Computed values

| Formula | Symmetry | Case | Functional | Remark | Energy of substitution [eV] |
|---|---|---|---|---|---|
| PoSe3 | Im-3m | silver-for-polonium substitution, 1 in 16 | DFT (r2SCAN) | doubtful: the cells may differ in a second way, such as a distortion that only some of them made, so their differences needn't come from the stated change | -1.48 |
| Cr3Si-type Mo3Sn | - | titanium-for-tin substitution, 1 in 8 | DFT (r2SCAN) | - | -0.57 |
| NbPd3Zn2 | P4/mmm | titanium-for-niobium substitution, 1 in 4 | N12 | doubtful: it includes the strain energy of another functional's geometry | -0.32 |
| Ca2SnO4 | Pbam | vanadium-for-calcium substitution, 1 in 8 | DFT-PBEsol | - | 3.70 |